Computed values

Q: What does OFR2 give for Ti3Pd (Pm-3n) (remark: doubtful: it includes the strain energy of another functional's geometry)?
A: The formation energy from the elements is -0.34 eV per atom.

Q: What does MEAM (force field) give for Fe5Ni (P4/mmm) (remark: not the ground state; doubtful: it relaxed to a cell whose proportions differ from the given one's by over 8%)?
A: The frequency of the lowest Γ-point optical mode (negative values denote imaginary frequencies) is 94.39 cm^-1.

Q: What does PBEsol give for Hg2GeSiAs4 (I-4) (+2% uniaxial strain along [001])?
A: The mean atomic volume is 24.6 A^3/atom.

Task: estimate the HSE06 result for Cu3Sn (P63/mmc) (-1.5% biaxial strain in the (11-20) plane) (remark: without LO-TO splitting).
Answer: highest Γ-point phonon frequency 215 cm^-1

Q: What does r2SCAN give for O4SiSn (Cmmm) (-1.5% biaxial strain in the (001) plane)?
A: The length of lattice vector a is 6.161 Å, the b-axis length is 6.330 Å, the c is 2.981 Å, the theoretical density is 6.022 g/cm³, the average nearest-neighbor distance ⟨d_NN⟩ is 1.822 Å and the shortest Sn–X distance (X in the first shell) is 2.014 Å.

Task: estimate the r2SCAN result for YCu2Ga2 (I4/mmm).
Answer: frequency of the lowest Γ-point optical mode (negative values denote imaginary frequencies) 99.60 cm^-1

Q: What does PBEsol give for LaMoO6Ra2 (Fm-3m) (-1.5% biaxial strain in the (001) plane)?
A: The D(E) averaged from about 0.2 eV below to about 0.2 eV above E_F is 0.364 states/eV per atom, the strain energy E_s is 6.983 meV per atom and the average in-plane stress (tensile positive) is -4.802 GPa.

Task: estimate the PET-OMAD-S (machine-learned potential) result for NiRhSi4 (R-3m).
Answer: arithmetic mean of the Voigt and Reuss shear moduli 44.16 GPa, Hill-averaged Young's modulus 121.2 GPa, c11 214.8 GPa, c12 130.8 GPa, c13 125.6 GPa and c33 232.1 GPa